DFT results

Crystal; Symmetry; System; Functional; Remark; Result
Sn3Pt2; P6_3/mmc; point defect Sc_Pt, 25% Sc doping; optB88-vdW; -; N(E) within ~0.4 eV of E_F 0.412 states/eV per atom
Hg2CdSeTe2; C2; point defect In_Cd, 1/4 substitution; HSE06; -; "theoretical maximum gap around the Fermi energy 0.552 eV; theoretical occupied-unoccupied gap 0.000 eV"
Ga6ScLa; P4/mmm; point defect Sn_Ga (next to 8 Ga and 4 La), 1/24 substitution; r2SCAN; -; "cell parameter a 4.311 Å; c lattice constant 8.502 Å; doped-site bond distance d_avg, averaged over the 12 nearest neighbours 3.162 Å; lattice volume change on a per-atom basis 1.246 %"
Ir8Pt; I4/mmm; (100) surface, 8.1 Å film; r2SCAN; -; N(E) within ~0.2 eV of E_F 1.161 states/eV per atom
Pt2SnO6; C2/m; two-dimensional structure, thickness of 2 layers; r²SCAN+D3(BJ)-ATM; -; electron affinity χ 5.32 eV
Al4RuMo; Cmmm; (1 0 0) facet, 6.8 Å thin film; vdW-DF-C09; doubtful: it includes the strain energy of another functional's geometry; surface energy 2.03 J/m²
Mo4SSe6Te; Pm; point defect Vac_Mo (q = 0) (site 3 of 4), vs. pure elements, 24 atoms/cell; r²SCAN+SOC; doubtful: it includes the strain energy of another functional's geometry; formation enthalpy 4.42 eV
A15 Nb3Si; Pm-3n; point defect Pd_Nb, 1/24 substitution; LDA; -; N(E) within ~0.4 eV of E_F 0.901 states/eV per atom